When Ag2CuPTe4 (space group I-4) is calculated with HSE06 hybrid DFT, the calculated max. energy gap near E_F is 0.543 eV and the calculated E_gap (HOMO-LUMO) is 0.543 eV.

We ran r²SCAN+rVV10 on the (11-20) surface of Co2AgCu (space group R3m) (3.9 Å film) and found that its electronic density of states near the Fermi level (within about 0.2 eV) is 0.471 states/eV per atom, its spin polarization P close to the Fermi level is -44.91 % and its maximum spin magnetic moment on a single atom is 2.068 μ_B.

When the point defect Hf_Sc in Sc2RhGa8 (space group Cmmm) (1 out of 6) is calculated with r2SCAN meta-GGA, the unit cell dimension a is 5.853 Å, the cell length b is 5.876 Å, the unit-cell edge length c is 10.73 Å, the average distance from the impurity site to the 12 nearest atoms is 2.894 Å and the atomic volume change ΔΩ/Ω_0 is -0.201 %.

When the point defect Te_I in LaFBrI (space group R3m) (1 out of 7) is calculated with SevenNet-0+D3(BJ) (machine-learned potential), the substitution energy is 1.62 eV.

When Pb5CdS6 (space group C2/m) is calculated with HSE06 hybrid DFT, the unit cell dimension a is 7.240 Å, the cell length b is 12.44 Å, the unit-cell edge length c is 7.242 Å, the crystal density is 7.247 g/cm3, the mean distance to the closest neighbouring atom is 2.828 Å and the cell angle beta (conventional cell) is 109.6 °.

When the neutral point defect Va_Si in Sr3Pd3Si (space group P-1) (28 atoms per supercell) is calculated with GGA-PBEsol (remark: doubtful: the average over energy may be far from the value at the Fermi level itself, and can even change the other way), the electronic density of states near the Fermi level (within about 0.4 eV) is 0.473 states/eV per atom.

We ran GGA-PBEsol on the neutral point defect Va_I (5-fold site) in Li2SnI4 (space group P-1) (supercell size: 35 atoms, reference: pure elements) and found that its defect formation enthalpy ΔH_f is 2.36 eV.

We ran HISS on the (010) surface of Rb2HOBr (space group P21/m) (11.0 Å film) and found that its calculated E_g^dir is 5.065 eV.

We ran r2SCAN meta-GGA on the neutral point defect Ir_Zn (site 3 of 4) in IrCuZn6 (space group Pmm2) (32 atoms per supercell) and found that its average outward breathing displacement of the defect's nearest neighbours is -0.007 Å and its largest host-atom relaxation distance is 0.098 Å.

When Ba8S7O (space group P-3m1) is calculated with GGA-PBEsol, the conduction-band effective mass is 0.49 mₑ.

When the point defect Li_Ag in Ti2Ag (space group I4/mmm) (1 out of 9) is calculated with GGA-PBEsol, the substitution energy is 0.50 eV.

We ran GW (G0W0@r²SCAN) on the (100) surface of IrAsTe (space group P21/c) (12.4 Å film) and found that its calculated E_g^dir is 1.093 eV.

We ran r2SCAN meta-GGA on the neutral point defect Sb_As in In4N2AsSb (space group Pmm2) (32 atoms per supercell) and found that its average outward breathing displacement of the defect's nearest neighbours is 0.129 Å and its largest host-atom relaxation distance is 0.133 Å.

When LaTiAlGe2 (space group I-4m2) is calculated with GGA-PBEsol, the electronic density of states near the Fermi level (within about 0.2 eV) is 0.705 states/eV per atom, the shear modulus (VRH average) is 51.45 GPa, the polycrystalline Young's modulus (Hill) is 130.3 GPa, the stiffness matrix element C11 is 149.6 GPa, the stiffness matrix element C12 is 77.85 GPa and the stiffness matrix element C13 is 58.54 GPa.

We ran GGA-PBEsol on the neutral point defect Va_Se (next to 1 Pt and 2 Sn) in a sheet of SnPtS2Se2 (supercell size: 36 atoms, reference: pure elements) and found that its defect formation enthalpy ΔH_f is 1.34 eV.

We ran r²SCAN+D3(BJ)+SOC on the (010) facet of SnBiSe3 (space group P21/m) (4.0 Å thick film) (remark: doubtful: it includes the strain energy of another functional's geometry) and found that its surface energy is 0.35 J/m².

When RhPd2In6 (space group P-3m1) is calculated with GGA-PBEsol, the mean atomic volume is 21.2 Å³/atom.

When Cu4In3Sn3Sb2 (space group Cm) is calculated with GGA-PBEsol, the electronic density of states near the Fermi level (within about 0.4 eV) is 0.371 states/eV per atom.

We ran r2SCAN meta-GGA on the (100) surface of Hf3RhCo2 (space group Cmmm) (9.0 Å film) and found that its surface energy is 1.62 J/m².

When the (010) facet of Rb5H3Cl2 (space group C2/m) (6.5 Å thick film) is calculated with HSE12s (remark: doubtful: the cells may differ in a second way, such as a distortion that only some of them made, so their differences needn't come from the stated change), the EA is 0.68 eV.

When a neutral H interstitial in FeZnSnO4 (space group Imma) (28-atom cell) is calculated with GGA-PBEsol, the electronic density of states near the Fermi level (within about 0.4 eV) is 0.259 states/eV per atom, the spin polarization P close to the Fermi level is -84.23 %, the net magnetic moment of the simulation cell (spin only) is 15.67 μ_B and the maximum spin magnetic moment on a single atom is 3.434 μ_B.

We ran r2SCAN meta-GGA on the (010) facet of TaRh2 (space group Cmmm) (6.0 Å thick film) and found that its mean distance to the closest neighbouring atom is 2.676 Å, its z_max − z_min of the slab's atomic positions is 3.943 Å and its shortest nearest-neighbor distance is 2.635 Å.

When Ca2CdO3 (space group P-3m1) is calculated with MACE-MPA-0 (machine-learned potential), the mean atomic volume is 13.9 Å³/atom.

We ran DFT-LDA on the neutral point defect Va_I (site 1 of 3) in a sheet of mercuric iodide (HgI2) (24-atom supercell, Hg-rich conditions) (remark: doubtful: it includes the strain energy of another functional's geometry) and found that its defect formation enthalpy ΔH_f is 1.56 eV.